Calculated properties

Al2AsP (space group P-4m2); first-order quasi-harmonic phonons in HSE06 (with r2SCAN's k-mesh correction); degree of cancellation of the positive part of the thermal expansion by negative-γ phonon modes at room temperature with the HSE06 hybrid functional: 25 %